Simulation summary

At the r²SCAN level, Zn solute at the Σ13 (31-40)/[0001] symmetrical tilt grain boundary of hcp Ru (one solute per 0.83 nm² of boundary area) (remark: this method missed its lab check) shows a segregation energy at the preferred site with respect to the substitutional position in bulk Ru (negative = exothermic) of -0.76 eV.